Task: estimate the HSE06 result for a (11-20)-oriented surface of ordered ScP0.5As0.5 in P6_3/mmc (5.6 Å slab).
Answer: calculated band gap 0.56 eV

Task: estimate the PBEsol result for Pd2AuCu2 intermetallic in Cmcm.
Answer: transverse wave speed cT in a polycrystalline solid 1.868 km/s and θD from the mean sound velocity 262.2 K